Q: What does r2SCAN give for an O vacancy with added 2 H near the interface of amorphous ZrO2 on amorphous SiO2 (0.3 Å into the amorphous ZrO2 from interface 1) (remark: one site in one model; a lower structure may be missing; binding against interstitial H probably comes from the glass's unlike sites, not an attraction; not checked against measurements)?
A: The binding energy of 2 H atoms relative to separate interstitials 4.0 Å into amorphous SiO₂ (positive if bound), Fermi level in the middle of the amorphous ZrO₂ band gap is 1.42 eV.